We ran r2SCAN on HSE06 geometries on the (Mg_Al + Zn_Al) complex in wurtzite AlN (charge state -1, total spin 1/2, point group approx. Cs) and found that its sum of Al atomic spin populations is 0.00 electrons, its sum of Mg atomic spin populations is 0.01 electrons, its sum of N atomic spin populations is 0.93 electrons and its sum of Zn atomic spin populations is 0.06 electrons.